DFT results

With rVV10, we obtain for a 2D slab of GaSe2 (P-1) (layer count 4) (remark: doubtful) a harmonic mean of the directional hole effective masses of 1.770 m_e.
Calculations on Zn2CdMg3Te3S3 (Pm) with r2SCAN yield a harmonic mean of the directional hole effective masses of 0.468 m_e.
With PBEsol, we obtain for RbK2I3 (Immm) a harmonic mean of the directional hole effective masses of 1.011 m_e, an isotropic shear modulus μ (Hill approximation) of 5.79 GPa, a Young's modulus (Voigt–Reuss–Hill average) of 14.92 GPa, a Poisson's ratio (Voigt–Reuss–Hill average) of 0.288 and a vL (polycrystal) of 2.408 km/s.
With AM05+U, we obtain for Zn3BeS4 (P-43m) a harmonic mean of the directional hole effective masses of 0.475 m_e, an isotropic shear modulus μ (Hill approximation) of 43.10 GPa, a Young's modulus (Voigt–Reuss–Hill average) of 109.8 GPa, an elastic tensor component C11 of 118.8 GPa, an elastic tensor component C12 of 62.38 GPa and an elastic tensor component C44 of 57.30 GPa.
With PBEsol+D3(BJ), we obtain for Zn2Cd3S2Se3 (R3m) a harmonic mean of the directional hole effective masses of 0.264 m_e.
Calculations on TlCdZnAgS4 (I-4) with HSE06 yield a harmonic mean of the directional hole effective masses of 0.343 m_e and a ΔH_mix relative to AgCd2TlS4 (I-42m) and AgZn2TlS4 (I-42m) of -1.585 meV/atom.
With sX-LDA, we obtain for ZnCdSiGeAs4 (I-4) a harmonic mean of the directional hole effective masses of 0.173 m_e.
Calculations on NpO2F2 (R-3m) with HISS (remark: doubtful) yield a harmonic mean of the directional hole effective masses of 5.986 m_e.